Computed values

| crystal | space group | theory | remark | formation energy [eV per atom] |
|---|---|---|---|---|
| LaTi2Zn | P4/mmm | hybrid DFT (HSE06) | doubtful: it includes the strain energy of another functional's geometry | 0.19 |